Calculated properties

| formula | symmetry | system | theory | lattice parameter a [Å] | c-axis length [Å] | mean dopant-site bond length (CN = 4) [Å] | per-atom volume change ΔV/V0 [%] |
|---|---|---|---|---|---|---|---|
| CdZn5S6 | R3 | Br substituting for S (site 4 of 4), 1 in 12 | DFT-r2SCAN | 6.825 | 19.05 | 2.700 | 4.333 |